{"formula": "Lu₂RuZn", "sg": "Fm-3m, #225", "xc": "PBE", "net magnetic moment [μB per atom]": 0.00}